a-In–Ga–Zn–O with cation ratio In:Ga:Zn = 5:1:6, 13 O atoms (those within 4 Å of the defect) at an O vacancy (charge 0; the missing O was bonded to 2 In and 2 Zn; nearest metals In at 1.8 Å, In at 1.9 Å, Zn at 2.0 Å, Zn at 2.6 Å and Ga at 3.7 Å)
functional: DFT (r2SCAN)
remark: not checked against measurements; a learned potential made the glass
mean O 1s ΔBE (initial state, same atoms, defective minus defect-free): 0.05 eV

amorphous InGaZnO4, 20 O atoms (those within 4 Å of the defect) at an O vacancy with one H 2.7 Å away (charge -1; as H on metal; the missing O was bonded to 1 In and 3 Zn; the metals nearest to the vacant site are In at 1.4 Å, Zn at 2.2 Å, Zn at 2.4 Å, Zn at 3.0 Å and In at 3.2 Å)
functional: DFT (r2SCAN)
remark: not checked against measurements; a learned potential made the glass; metals trap two of the electrons, and in HSE06 such forms are almost never as stable as charge +1; includes a lasting rearrangement of the glass; without the cell's charged background, about 0.2 eV higher per unit of positive charge
mean O 1s ΔBE (initial state, same atoms, defective minus defect-free): -0.10 eV

amorphous In-Ga-O with In:Ga = 1:2, 12 non-hydroxyl O atoms (those within 4 Å of the defect) at interstitial H (charge +1; as a hydroxyl; nearest metals Ga at 2.4 Å, In at 2.6 Å, In at 2.7 Å, In at 3.0 Å and Ga at 3.1 Å)
functional: DFT (r2SCAN)
remark: not checked against measurements; a learned potential made the glass; without the cell's charged background, about 0.2 eV higher per unit of positive charge
mean O 1s ΔBE (initial state, same atoms, defective minus defect-free): 0.12 eV

amorphous Ga-Zn-O with Ga:Zn = 1:2, 10 O atoms (those within 4 Å of the defect) at an O vacancy (charge +2; the missing O was bonded to 1 Ga and 3 Zn; nearest metals Ga at 2.1 Å, Zn at 2.3 Å, Zn at 2.4 Å, Zn at 2.5 Å and Zn at 3.2 Å)
functional: DFT (r2SCAN)
remark: not checked against measurements; a learned potential made the glass; without the cell's charged background, about 0.2 eV higher per unit of positive charge
mean O 1s ΔBE (initial state, same atoms, defective minus defect-free): 0.52 eV

a-In–Ga–Zn–O with cation ratio In:Ga:Zn = 10:1:1, 11 O atoms (those within 4 Å of the defect) at an O vacancy (charge +2; the missing O was bonded to 3 In and 1 Zn; nearest metals In at 2.0 Å, Zn at 2.2 Å, In at 2.2 Å, In at 2.9 Å and Zn at 3.1 Å)
functional: DFT (r2SCAN)
remark: not checked against measurements; a learned potential made the glass; includes a lasting rearrangement of the glass; without the cell's charged background, about 0.2 eV higher per unit of positive charge
mean O 1s ΔBE (initial state, same atoms, defective minus defect-free): 0.27 eV

a-In–Ga–Zn–O with cation ratio In:Ga:Zn = 1:1:2, 13 O atoms (those within 4 Å of the defect) at an O vacancy (charge +2; the missing O was bonded to 1 Ga and 2 Zn; nearest metals Zn at 2.4 Å, Zn at 2.5 Å, Ga at 3.0 Å, Zn at 3.1 Å and Ga at 3.3 Å)
functional: DFT (r2SCAN)
remark: not checked against measurements; a learned potential made the glass; without the cell's charged background, about 0.2 eV higher per unit of positive charge
mean O 1s ΔBE (initial state, same atoms, defective minus defect-free): 0.20 eV

amorphous In-Ga oxide (In:Ga = 3:1), 11 O atoms (those within 4 Å of the defect) at an O vacancy (charge 0; the missing O was bonded to 2 In and 2 Ga; nearest metals Ga at 1.5 Å, Ga at 1.7 Å, In at 2.5 Å, In at 2.7 Å and In at 3.6 Å)
functional: DFT (r2SCAN)
remark: not checked against measurements; a learned potential made the glass
mean O 1s ΔBE (initial state, same atoms, defective minus defect-free): -0.05 eV

amorphous In-Ga-O with In:Ga = 1:5, 14 O atoms (those within 4 Å of the defect) at an O vacancy holding one H (charge +1; as H on metal; the missing O was bonded to 3 Ga; nearest metals Ga at 2.0 Å, Ga at 2.1 Å, Ga at 2.2 Å, In at 3.5 Å and In at 3.7 Å)
functional: DFT (r2SCAN)
remark: not checked against measurements; a learned potential made the glass; without the cell's charged background, about 0.2 eV higher per unit of positive charge
mean O 1s ΔBE (initial state, same atoms, defective minus defect-free): 0.07 eV

a-In–Ga–Zn–O with cation ratio In:Ga:Zn = 5:1:3, 12 O atoms (those within 4 Å of the defect) at an O vacancy (charge +2; the missing O was bonded to 2 In and 2 Zn; nearest metals Zn at 2.4 Å, In at 2.6 Å, Zn at 2.6 Å, In at 2.7 Å and In at 3.3 Å)
functional: DFT (r2SCAN)
remark: not checked against measurements; a learned potential made the glass; includes a lasting rearrangement of the glass; without the cell's charged background, about 0.2 eV higher per unit of positive charge
mean O 1s ΔBE (initial state, same atoms, defective minus defect-free): 0.02 eV